Calculated properties

* Sn3P2Se6 (space group P-3): DFT-HSE06 computed band gap 0.39 eV
* Co4PtNi8 (space group C2/m), (001) face, 10.2 Å film: DFT-HSE06 computed band gap 0.00 eV
* MgCdHg2Te4 (space group R3m), (11-20) face, 9.2 Å film: WC computed band gap 1.36 eV
* YSc2N3 (space group P21/m), (100) face, 11.3 Å film: HISS computed band gap 1.02 eV
* Fe2Co2Ni (space group I4mm), (100) surface, 3.7 Å film: HSEsol computed band gap 0.00 eV
* RbHgF2Br (space group P21/m), (110) face, 15.6 Å film: HISS computed band gap 4.52 eV
* Pt3PdS8 (space group R-3m), 2D slab, 1 layer: HSE06+D3 computed band gap 2.03 eV
* Ca2CdBi2 (space group Cmc21): DFT-HSE06 computed band gap 0.33 eV